{"compound": "Sr2CoO5C", "space_group": "Ima2", "method": "DFT-r2SCAN", "max. atomic moment [μ_B]": 2.38, "μ0M [T]": 0.00, "energy by which FM order is favored over the best competing order [meV per magnetic atom]": -109}
{"compound": "PtMnRb2F6", "space_group": "I4/mmm", "method": "DFT-r2SCAN", "crystal density [g/cm³]": 5.20, "energy above the lowest-energy combination of other phases [meV/atom]": 256, "cohesive energy Ec [eV atom⁻¹]": 4.02}
{"compound": "Cr2O5", "space_group": "C2/c", "method": "DFT-r2SCAN", "calculated bandgap [eV]": 0.00}
{"compound": "elpasolite CeNaCs2F6", "method": "a learned potential, quasi-harmonic to first order, on a structure that the potential relaxed and DFT didn't", "αL (directional avg., 300 K, ML potential) [10⁻⁶/K]": 30.6, "Grüneisen γ (300 K, ML potential)": 1.65, "thermal pressure coefficient at 300 K from a machine-learning potential [MPa/K]": 3.27, "a-axis CTE at 300 K (MLIP) [10⁻⁶/K]": 30.6, "linear thermal expansivity parallel to b at T = 300 K (machine-learned force field) [10⁻⁶/K]": 30.6, "coefficient of linear thermal expansion parallel to c at 300 K (machine learning force field) [10⁻⁶/K]": 30.6}
{"compound": "AlYB2O6", "space_group": "C2/c", "method": "DFT-HSE06", "calculated bandgap [eV]": 7.83}
{"compound": "UFe2Si2", "space_group": "I4/mmm", "method": "DFT-r2SCAN", "formation energy per atom [eV atom⁻¹]": -0.42}
{"compound": "ReNiF6", "space_group": "I4/m", "method": "PBE+U", "formation energy per atom [eV atom⁻¹]": -2.35}
{"compound": "Mn2CaN2", "space_group": "I-4m2", "method": "DFT-r2SCAN", "magnetic moment per atom [μ_B/atom]": 0.00}
{"compound": "Zn2Fe", "space_group": "P4/mmm", "method": "DFT-PBE", "calculated bandgap [eV]": 0.00}
{"compound": "ferroelectric NbLiO3", "space_group": "R3c", "method": "DFT-HSE06", "formation energy per atom [eV atom⁻¹]": -2.66, "lab value": "formation enthalpy -1338 kJ/mol"}
{"compound": "MoFeCl6", "space_group": "R3", "method": "r2SCAN+U+rVV10", "formation energy per atom [eV atom⁻¹]": -1.13}
{"compound": "HgLuAsTe", "space_group": "P3m1", "method": "r2SCAN+rVV10", "formation energy per atom [eV atom⁻¹]": -0.81}